* a-InGaZnO$_4$ obtained at a quenching rate of 270 K ps⁻¹, Zn atom (neighbours O at 1.86, 1.88 and 1.89 Å; nearest metal Zn at 3.09 Å; 2.22 Å from the defect) at an O vacancy (charge +2; the missing O was bonded to 1 Ga and 2 Zn; nearest metals Zn at 2.2 Å, Zn at 2.4 Å, Ga at 2.5 Å, Ga at 2.7 Å and Ga at 2.7 Å): r2SCAN ΔSCF (remark: not checked against measurements; a learned potential made the glass; includes a lasting rearrangement of the glass; without the cell's charged background, about 0.2 eV higher per unit of positive charge) core-level Zn 2p binding-energy shift (relative to its element's mean in the defect-free film) 0.31 eV